Compound  Symmetry  Functional  Density [g/cc]  Energy relative to competing phases [meV atom⁻¹]  E_coh [eV/atom]
orthorhombic O3ThZn  Pnma, orthorhombic  DFT-r2SCAN  9.15  165  6.19